With HSE06 hybrid DFT, we obtain for W2NaK3O8 in C2/c a calculated smallest direct gap of 6.45 eV, a ρ_calc of 4.24 g/cc and an E_hull (compound itself excluded from the hull) of 3 meV atom⁻¹.

With HSE06 hybrid DFT, we obtain for Ge2SiP3 in C2/m a calculated smallest direct gap of 1.55 eV.

With HSE06 hybrid DFT, we obtain for Cu2SiTe3 in Cc a calculated smallest direct gap of 1.00 eV.

With HSE06 hybrid DFT, we obtain for Zn3BeS4 in I-42m a calculated smallest direct gap of 3.92 eV, a ρ_calc of 3.77 g/cc and an E_hull (compound itself excluded from the hull) of 16 meV atom⁻¹.

With r2SCAN+U, we obtain for V3Pb2O9 in Cc a calculated smallest direct gap of 1.52 eV.

With r2SCANh, we obtain for MoSrBa2O6 in P2_1/c a calculated smallest direct gap of 3.52 eV, a calculated Eg^SOC of 3.45 eV, a ρ_calc of 5.88 g/cc and an E_hull (compound itself excluded from the hull) of -16 meV atom⁻¹.

Calculations on RbAlF4 in P4/mbm with HSE06 hybrid DFT yield a calculated smallest direct gap of 9.80 eV.

With HSE06 hybrid DFT, we obtain for NaRb3Te2 in Ibam a calculated smallest direct gap of 2.56 eV, a ρ_calc of 3.30 g/cc and an E_hull (compound itself excluded from the hull) of 41 meV atom⁻¹.

Calculations on SnMgAsP in I2_12_12_1 with HSE06 hybrid DFT yield a calculated smallest direct gap of 1.68 eV, a ρ_calc of 3.94 g/cc and an E_hull (compound itself excluded from the hull) of 4 meV atom⁻¹.

With HSE06 hybrid DFT, we obtain for hexagonal GaYO3 in P6_3cm a calculated smallest direct gap of 4.77 eV, a ρ_calc of 5.60 g/cc and an E_hull (compound itself excluded from the hull) of 34 meV atom⁻¹.

Experiment gives SnZn2O4 (spinel, Fd-3m) a density of 6.393 g/cm³ (X-ray density). With r2SCANh, we obtain for inverse spinel SnZn2O4 in Imma a calculated smallest direct gap of 2.57 eV, a calculated Eg^SOC of 2.57 eV, a ρ_calc of 6.47 g/cc and an E_hull (compound itself excluded from the hull) of 19 meV atom⁻¹.

Calculations on Mo3As2O12 in P2_1/c with HSE06 hybrid DFT yield a calculated smallest direct gap of 4.34 eV, a calculated Eg^SOC of 4.28 eV, a ρ_calc of 3.94 g/cc and an E_hull (compound itself excluded from the hull) of 57 meV atom⁻¹.